DFT results

crystal  system  functional  remark  energy change on moving the solute from a substitutional site in bulk Rh to the segregation site [eV]
Zn solute atom in the Σ9 (221)/[1-10] symmetric tilt GB of face-centred cubic Rh  solute on the Rh site 0.6 Å away from the interface plane, boundary area of 0.87 nm² per solute atom  r2SCAN  this method missed its lab check  -0.03
W at the Rh(111)/TiN(001) coincidence interface  substituting on the most open Rh site, one solute atom per 1.00 nm², matched at 16:11 surface cells, rotated by 4.3°, TiN strained by 2.4% and -0.8%  r2SCAN  not checked against measurements; an idealized interface, with no sites tried inside the TiN  -0.07